Calculated properties

formula & symmetry & theory & result \\
\hline
Mg6InBi5 & P-1, triclinic & r2SCAN+rVV10 & 5s orbital population per In atom (occupied states) 1.7; occupied In 5s band centre relative to E_F -5.01 eV; 5p orbital population per In atom (occupied states) 2.3; occupied In 5p band centre relative to E_F -2.16 eV; 6s orbital population per Bi atom (occupied states) 1.9; occupied Bi 6s band centre relative to E_F -10.87 eV \\
Au2Al2Sn & I4/mmm, tetragonal & r²SCAN & ρλ along the worst axis 12.2 ×10⁻¹⁶ Ω m² \\
Sc3Zn9Ga2 & Immm, orthorhombic & r²SCAN & real part of the dielectric function at 633 nm -2.8; imaginary permittivity ε″ at 633 nm 19 \\
EuAl2Si2 & P-3m1, trigonal & r²SCAN & 5d orbital population per Eu atom (occupied states) 1.7; occupied Eu 5d band centre relative to E_F -3.18 eV; 4f orbital population per Eu atom (occupied states) 6.8; occupied Eu 4f band centre relative to E_F -0.31 eV; 3p orbital population per Al atom (occupied states) 1.9; occupied Al 3p band centre relative to E_F -4.41 eV \\
ZnTi(BO3)2 & P21/c & r²SCAN & conduction-band density-of-states effective mass 15 m_e; electron effective density of states (Nc) at 300 K 1.5e+21 cm⁻³; CB1–CB2 separation 0.00 eV; effective mass of a hole (m*_h) 3.2 m_e; valence band DOS mass 6.1 m_e; VB effective density of states at 300 K 3.8e+20 cm⁻³ \\
La3Cu2Ge3 & Cmcm, orthorhombic & r²SCAN & average imaginary part of the interband relative permittivity (800–2500 nm) 22 \\
CaZrO3 & P4mm, tetragonal & r²SCAN & 11 component of the elastic stiffness tensor in Voigt notation 244 GPa; 12 component of the elastic stiffness tensor in Voigt notation 67.7 GPa; 13 component of the elastic stiffness tensor in Voigt notation 94.9 GPa; 33 component of the elastic stiffness tensor in Voigt notation 131 GPa; 44 component of the elastic stiffness tensor in Voigt notation 2.9 GPa; 66 component of the elastic stiffness tensor in Voigt notation 75.7 GPa \\
BaHo2ZnO5 & Pnma, orthorhombic & r²SCAN & shear modulus G 71.4 GPa; Young's modulus of elasticity 184 GPa; lateral contraction ratio ν 0.29; density ρ 8.31 g/cm3; bulk modulus (K) 143 GPa; universal anisotropic index 0.63 \\
Sr2CoWO6 & P-1, triclinic & GW (G0W0 from r2SCAN) & computed smallest valence-to-conduction band separation at the same k-point 2.31 eV; computed E_g (with SOC) 1.98 eV; Z factor at the valence band edge 0.62; Z_CBM 0.67 \\
C10H10MnN8O6 & P-1 & r2SCAN+rVV10 & VB effective density of states at 300 K 9.4e+20 cm⁻³; energy offset ΔE to the next same-spin valence band 0.13 eV; E_VBM − E_VBM(opposite spin) 1.24 eV \\
YZr3Rh4 & R-3m, rhombohedral & r²SCAN & average volume per atom 18.9 A^3/atom \\
SrNiGa3 & Cmcm, orthorhombic & r²SCAN & avg. Bader charge (Sr) 1.34 e; avg. Bader charge (Ni) -0.60 e; avg. Bader charge (Ga) -0.25 e \\